{"formula": "Hf₆NbC₇", "sg": "R3̄m", "case": "V_C× defect (site 3 of 4), 42-atom cell, from the pure elements", "xc": "PBEsol", "E_f [eV]": 1.14}
{"formula": "Ga₆Al₂N₅P₃", "sg": "Cm", "xc": "r²SCAN+D4", "mean density of states in a window of roughly ±0.4 eV centred on EF [states/eV per atom]": 0.027}
{"formula": "Mg₂ScPd₂", "sg": "P3̄m1", "case": "(101̄0) slab, 11.7 Å film", "xc": "HISS", "work function φ [eV]": 3.78}
{"formula": "SrCuZnGe₂", "case": "(100) film, about 9 Å thick (on the ordered crystal's own axes), with In for the outermost Zn", "xc": "HSE06", "work function φ [eV]": 3.82}
{"formula": "Ti₃AlC", "sg": "Pm3̄m", "case": "As_Al defect, 25% As", "xc": "PBEsol", "mean density of states in a window of roughly ±0.4 eV centred on EF [states/eV per atom]": 0.684}
{"formula": "HfSnTaSe₆", "sg": "R3", "xc": "r²SCAN+D3(BJ)", "enthalpy of formation [eV per atom]": -0.93}
{"formula": "La₂PtZn₃Ga₄", "sg": "P4̄m2", "case": "V_Zn× defect (5-fold site), 40-atom cell", "xc": "r2SCAN", "mean radial displacement of the defect's first coordination shell (positive outward) [Å]": -0.143, "maximum host-atom displacement [Å]": 0.236}
{"formula": "Y2Fe3Al", "sg": "P63/mmc", "case": "(10-10) surface, 8.9 Å film", "xc": "HSE06", "computed bandgap energy [eV]": 0.00}
{"formula": "Cd3SeTe2", "sg": "Cc", "case": "(010) surface, 20.2 Å film", "xc": "HISS", "remark": "doubtful: it includes the strain energy of another functional's geometry", "surface energy per unit area [J m-2]": 0.31}
{"formula": "VGaO2", "case": "(11-20) film, about 8 Å thick (on the ordered crystal's own axes)", "xc": "PBEsol", "mean density of states in a window of roughly ±0.2 eV centred on EF [states/eV per atom]": 0.309}
{"formula": "BaMg6Ag4", "sg": "P-6m2", "case": "In substituting for Mg (11-fold site), 1 in 18", "xc": "MGGAC", "mean density of states in a window of roughly ±0.4 eV centred on EF [states/eV per atom]": 0.508}
{"formula": "CaNi₂O₅", "sg": "Pmmn", "case": "(100) slab, 5.4 Å film", "xc": "r2SCAN", "surface energy per unit area [J m-2]": 0.84}